Computed values

With r2SCAN meta-GGA, we obtain for a Ga atom (bonded to 4 O; 3.68 Å from the defect) at interstitial H (charge -1; as a hydroxyl; nearest metals Ga at 2.4 Å, Ga at 2.7 Å, In at 2.7 Å, Ga at 2.9 Å and Ga at 3.6 Å) in amorphous In-Ga oxide (In:Ga = 1:5) (remark: not checked against measurements; a learned potential made the glass; metals trap two of the electrons, and in HSE06 such forms are almost never as stable as charge +1; includes a lasting rearrangement of the glass; without the cell's charged background, about 0.2 eV higher per unit of positive charge; with the core hole its sign may differ) a Ga 1s binding energy shift in the initial-state approximation, relative to the Ga mean in the pristine film of -0.44 eV and a Ga 1s binding energy shift in the initial-state approximation, relative to the same atom without the defect of -0.12 eV. With r2SCAN meta-GGA, we obtain for a Ga atom (bonded to 4 O; 3.70 Å from the defect) at an O vacancy (charge +2; the missing O was bonded to 1 In and 2 Zn; nearest metals In at 2.3 Å, Zn at 2.5 Å, Zn at 2.8 Å, Ga at 3.2 Å and Ga at 3.4 Å) in a-InGaZnO4 (low density, 4.75 g/cc) (remark: not checked against measurements; a learned potential made the glass; without the cell's charged background, about 0.2 eV higher per unit of positive charge; with the core hole its sign may differ) a Ga 1s binding energy shift in the initial-state approximation, relative to the Ga mean in the pristine film of 0.09 eV and a Ga 1s binding energy shift in the initial-state approximation, relative to the same atom without the defect of 0.21 eV. With r2SCAN meta-GGA, we obtain for a Ga atom (bonded to 4 O; 3.25 Å from the defect) at interstitial H (charge -1; as H on metal; nearest metals Ga at 1.5 Å, Ga at 2.0 Å, Ga at 3.2 Å, Zn at 3.3 Å and Ga at 3.6 Å) in amorphous Ga-Zn-O with Ga:Zn = 5:1 (remark: not checked against measurements; a learned potential made the glass; usually not the lowest form at this charge; includes a lasting rearrangement of the glass; without the cell's charged background, about 0.2 eV higher per unit of positive charge; with the core hole its sign may differ) a Ga 1s binding energy shift in the initial-state approximation, relative to the Ga mean in the pristine film of -0.28 eV and a Ga 1s binding energy shift in the initial-state approximation, relative to the same atom without the defect of 0.16 eV. With r2SCAN meta-GGA, we obtain for a Ga atom (bonded to 4 O; to 5 O without the defect; 2.58 Å from the defect) at an O vacancy holding two H (charge +2; as one H on metal and a hydroxyl; the missing O was bonded to 1 In and 2 Ga; nearest metals Ga at 1.8 Å, In at 2.1 Å, Ga at 2.2 Å, In at 3.3 Å and Ga at 3.6 Å) in amorphous In-Ga oxide (In:Ga = 1:2) (remark: not checked against measurements; a learned potential made the glass; the structure isn't a minimum in HSE06; without the cell's charged background, about 0.2 eV higher per unit of positive charge; with the core hole its sign may differ) a Ga 1s binding energy shift in the initial-state approximation, relative to the Ga mean in the pristine film of 0.26 eV and a Ga 1s binding energy shift in the initial-state approximation, relative to the same atom without the defect of 0.11 eV. Calculations on a Ga atom (bonded to 4 O; 3.14 Å from the defect) at an O vacancy holding one H (charge -1; as H on metal; the missing O was bonded to 1 In, 2 Ga and 1 Zn; nearest metals Zn at 1.8 Å, In at 2.2 Å, Ga at 2.4 Å, Ga at 3.1 Å and Zn at 3.4 Å) in amorphous 1:2:1 indium-gallium-zinc oxide with r2SCAN meta-GGA (remark: not checked against measurements; a learned potential made the glass; it may ionize in a larger cell; metals trap two of the electrons, and in HSE06 such forms are almost never as stable as charge +1; without the cell's charged background, about 0.2 eV higher per unit of positive charge; with the core hole its sign may differ) yield a Ga 1s binding energy shift in the initial-state approximation, relative to the Ga mean in the pristine film of -0.14 eV and a Ga 1s binding energy shift in the initial-state approximation, relative to the same atom without the defect of 0.04 eV. Calculations on a Ga atom (bonded to 5 O; 3.88 Å from the defect) at interstitial H (charge +1; as a hydroxyl; nearest metals Ga at 2.4 Å, Ga at 2.5 Å, Ga at 2.5 Å, Ga at 2.7 Å and Ga at 2.8 Å) in a-Ga2O3 with r2SCAN meta-GGA (remark: not checked against measurements; a learned potential made the glass; without the cell's charged background, about 0.2 eV higher per unit of positive charge; with the core hole its sign may differ) yield a Ga 1s binding energy shift in the initial-state approximation, relative to the Ga mean in the pristine film of -0.15 eV and a Ga 1s binding energy shift in the initial-state approximation, relative to the same atom without the defect of 0.00 eV. Calculations on a Ga atom (bonded to 4 O; to 5 O without the defect; 3.57 Å from the defect) at interstitial H (charge -1; as H on metal; nearest metals Ga at 1.5 Å, Ga at 1.9 Å, Ga at 3.1 Å, Ga at 3.6 Å and In at 3.8 Å) in amorphous 2:3:1 indium-gallium-zinc oxide with r2SCAN meta-GGA (remark: not checked against measurements; a learned potential made the glass; usually not the lowest form at this charge; includes a lasting rearrangement of the glass; without the cell's charged background, about 0.2 eV higher per unit of positive charge; with the core hole its sign may differ) yield a Ga 1s binding energy shift in the initial-state approximation, relative to the Ga mean in the pristine film of -0.10 eV and a Ga 1s binding energy shift in the initial-state approximation, relative to the same atom without the defect of 0.08 eV. Calculations on a Ga atom (bonded to 4 O; 3.23 Å from the defect) at an O vacancy (charge +2; the missing O was bonded to 1 Ga and 2 Zn; nearest metals Zn at 2.0 Å, Ga at 2.0 Å, Zn at 2.5 Å, Zn at 3.2 Å and Ga at 3.2 Å) in amorphous Ga-Zn oxide (Ga:Zn = 1:5) with r2SCAN meta-GGA (remark: not checked against measurements; a learned potential made the glass; without the cell's charged background, about 0.2 eV higher per unit of positive charge; with the core hole its sign may differ) yield a Ga 1s binding energy shift in the initial-state approximation, relative to the Ga mean in the pristine film of 0.29 eV and a Ga 1s binding energy shift in the initial-state approximation, relative to the same atom without the defect of 0.16 eV. With r2SCAN meta-GGA, we obtain for a Ga atom (neighbours O at 1.87, 1.92, 1.93, 1.93 and 2.00 Å; nearest metal In at 2.96 Å) in amorphous In-Ga-Zn oxide (In:Ga:Zn = 4:1:1) (defect-free, quenched sample 3) (remark: not checked against measurements; a learned potential made the glass) a Ga 1s binding energy shift in the initial-state approximation, relative to the Ga mean in the pristine film of -0.08 eV. With r2SCAN meta-GGA, we obtain for a Ga atom (bonded to 4 O; 3.09 Å from the defect) at interstitial H (charge +1; as a hydroxyl; nearest metals Zn at 2.5 Å, Zn at 2.7 Å, Zn at 2.8 Å, Ga at 2.8 Å and Ga at 3.1 Å) in amorphous Ga-Zn oxide (Ga:Zn = 1:2) (remark: not checked against measurements; a learned potential made the glass; includes a lasting rearrangement of the glass; without the cell's charged background, about 0.2 eV higher per unit of positive charge; with the core hole its sign may differ) a Ga 1s binding energy shift in the initial-state approximation, relative to the Ga mean in the pristine film of -0.34 eV and a Ga 1s binding energy shift in the initial-state approximation, relative to the same atom without the defect of 0.13 eV. Calculations on a Ga atom (bonded to 4 O; 2.97 Å from the defect) at interstitial H (charge +1; as a hydroxyl; nearest metals Zn at 2.5 Å, In at 2.5 Å, Ga at 2.5 Å, Zn at 2.6 Å and In at 2.7 Å) in amorphous In-Ga-Zn oxide (In:Ga:Zn = 1:3:2) with r2SCAN meta-GGA (remark: not checked against measurements; a learned potential made the glass; without the cell's charged background, about 0.2 eV higher per unit of positive charge; with the core hole its sign may differ) yield a Ga 1s binding energy shift in the initial-state approximation, relative to the Ga mean in the pristine film of 0.16 eV and a Ga 1s binding energy shift in the initial-state approximation, relative to the same atom without the defect of 0.14 eV. With r2SCAN meta-GGA, we obtain for a Ga atom (bonded to 4 O; 2.94 Å from the defect) at interstitial H (charge -1; as H on metal; nearest metals In at 1.8 Å, Ga at 2.7 Å, In at 2.8 Å, Ga at 2.9 Å and Ga at 3.1 Å) in amorphous In-Ga-O with In:Ga = 1:1 (remark: not checked against measurements; a learned potential made the glass; usually not the lowest form at this charge; without the cell's charged background, about 0.2 eV higher per unit of positive charge; with the core hole its sign may differ) a Ga 1s binding energy shift in the initial-state approximation, relative to the Ga mean in the pristine film of 0.17 eV and a Ga 1s binding energy shift in the initial-state approximation, relative to the same atom without the defect of 0.00 eV. Calculations on a Ga atom (bonded to 4 O; 2.25 Å from the defect) at interstitial H (charge -1; as a hydroxyl; nearest metals Ga at 2.3 Å, Zn at 2.4 Å, Zn at 2.5 Å, Ga at 2.6 Å and In at 2.8 Å) in amorphous 1:1:2 indium-gallium-zinc oxide with r2SCAN meta-GGA (remark: not checked against measurements; a learned potential made the glass; metals trap two of the electrons, and in HSE06 such forms are almost never as stable as charge +1; includes a lasting rearrangement of the glass; without the cell's charged background, about 0.2 eV higher per unit of positive charge; with the core hole its sign may differ) yield a Ga 1s binding energy shift in the initial-state approximation, relative to the Ga mean in the pristine film of 0.16 eV and a Ga 1s binding energy shift in the initial-state approximation, relative to the same atom without the defect of 0.23 eV. Calculations on a Ga atom (bonded to 5 O; 3.76 Å from the defect) at an O vacancy holding one H (charge +1; as H on metal; the missing O was bonded to 2 Ga and 1 Zn; nearest metals Ga at 1.8 Å, Zn at 1.9 Å, Ga at 2.6 Å, Ga at 2.7 Å and Ga at 3.7 Å) in amorphous 2:1:1 indium-gallium-zinc oxide with r2SCAN meta-GGA (remark: not checked against measurements; a learned potential made the glass; without the cell's charged background, about 0.2 eV higher per unit of positive charge; with the core hole its sign may differ) yield a Ga 1s binding energy shift in the initial-state approximation, relative to the Ga mean in the pristine film of 0.21 eV and a Ga 1s binding energy shift in the initial-state approximation, relative to the same atom without the defect of 0.07 eV. Calculations on a Ga atom (bonded to 4 O; 3.17 Å from the defect) at interstitial H (charge -1; as H on metal; nearest metals In at 1.8 Å, In at 1.9 Å, Ga at 2.7 Å, Ga at 3.2 Å and In at 3.4 Å) in amorphous In-Ga-Zn oxide (In:Ga:Zn = 2:2:1) with r2SCAN meta-GGA (remark: not checked against measurements; a learned potential made the glass; usually not the lowest form at this charge; without the cell's charged background, about 0.2 eV higher per unit of positive charge; with the core hole its sign may differ) yield a Ga 1s binding energy shift in the initial-state approximation, relative to the Ga mean in the pristine film of -0.33 eV and a Ga 1s binding energy shift in the initial-state approximation, relative to the same atom without the defect of -0.13 eV. With r2SCAN meta-GGA, we obtain for a Ga atom (bonded to 5 O; to 6 O without the defect; 2.30 Å from the defect) at an O vacancy (charge 0; the missing O was bonded to 1 In and 2 Ga; nearest metals Ga at 2.0 Å, In at 2.1 Å, Ga at 2.3 Å, In at 2.4 Å and In at 3.2 Å) in amorphous In-Ga-O with In:Ga = 2:1 (remark: not checked against measurements; a learned potential made the glass; with the core hole its sign may differ) a Ga 1s binding energy shift in the initial-state approximation, relative to the Ga mean in the pristine film of 0.36 eV and a Ga 1s binding energy shift in the initial-state approximation, relative to the same atom without the defect of 0.48 eV.